1. Hg₃ZnS₄ (010) [Cm], 10.1 Å thick layer: r2SCAN+rVV10 E_vac − E_CBM 4.72 eV
2. SrCuInSe3 [P21/m], (010) surface, 4.0 Å film: HISS+SOC E_vac − E_CBM 3.18 eV
3. zirconium(IV) sulfide (ZrS₂) [P2₁/m], (100) slab, 19.2 Å thick layer: r2SCAN+rVV10 E_vac − E_CBM 4.91 eV
4. SrMg₂O₃ (010) [Immm], 4.1 Å thick layer: r2SCAN+D3(BJ)-ATM E_vac − E_CBM 1.44 eV
5. Li₄SSe (101) [P4/mmm], 16.7 Å thick layer: r2SCAN meta-GGA (remark: doubtful: the cell may not be fully relaxed) E_vac − E_CBM 1.09 eV
6. ScInAl₂N₄ (112̄0) [P3m1], 8.3 Å thick layer: r2SCAN meta-GGA E_vac − E_CBM 3.07 eV
7. CsRbTlBi, (010)-oriented film, thickness ≈ 9 Å, indices referred to the ordered cell, Na substituted for the outermost Rb: TM E_vac − E_CBM 2.02 eV
8. InAl₂As₂Sb (100) [I4̄m2], 8.5 Å thick layer: DFT-LDA E_vac − E_CBM 4.13 eV
9. CaZnAs (010) [C2/m], 8.4 Å thick layer: HSE12s E_vac − E_CBM 2.56 eV
10. Hg₂Zn₃Se₃Te₂ (010) [Cm], 8.5 Å thick layer: HSE06 hybrid DFT E_vac − E_CBM 3.89 eV
11. MgCdHgS3 [Imm2], (010) surface, 10.3 Å film: HSE06 hybrid DFT E_vac − E_CBM 4.05 eV
12. KIrS₂, (112̄0)-oriented film, thickness ≈ 11 Å, indices referred to the ordered cell, Rb substituted for the outermost K: HSE06 hybrid DFT E_vac − E_CBM 2.16 eV
13. Sr₃Ga₂O₆ (101) [I4/mmm], 3.8 Å thick layer: MS1 E_vac − E_CBM 2.90 eV
14. Mg₂Nb₂O₇ (110) [C2/m], 10.4 Å thick layer: r2SCAN meta-GGA E_vac − E_CBM 3.87 eV
15. CdSnBi2 [I-42d], (110) surface, 7.1 Å film: r2SCAN meta-GGA E_vac − E_CBM 4.39 eV
16. YAgS₂ (100) [C2], 16.6 Å thick layer: HISS E_vac − E_CBM 4.16 eV